DFT results

monoclinic HfO2, Nb_Hf-V_O complex, charge -1, spin 1, on the O site with 4 Hf at a mean 2.20 Å, about C1 symmetry, nucleus: Nb with 6 O at 2.12 to 2.26 Å, part of the defect and with the most spin by DD-PBE0 on HSE06 geometries (remark: not checked against measurements) => ⁹³Nb quadrupole coupling constant e²Qq/h -29.1 MHz